Q: What does r2SCAN give for B2 MgLa?
A: The G-modulus is 21.3 GPa, the E is 53.0 GPa, the Poisson's ratio σ is 0.24, the density ρ is 4.30 g/cm^3, the bulk modulus of elasticity is 34.6 GPa and the universal elastic anisotropy index is 2.8.